First-principles data

r²SCAN run on Ba5Nb4O15 in P-3m1, substitutional phosphorus impurity at the oxygen site (P_O) (site 3 of 3), 1 in 15 (remark: doubtful: the moment doesn't fit the electron count, so bands are partly filled on this k-mesh) finished: net spin moment of the cell = 0.502 μB, largest spin moment on one atom = 0.181 μB
r2SCAN+D3(BJ) run on Sn2PtS3Se3 in P3m1, substitutional phosphorus impurity at the selenium site (P_Se) (site 1 of 3), 1 in 12 finished: net spin moment of the cell = 1 μB, largest spin moment on one atom = 0.316 μB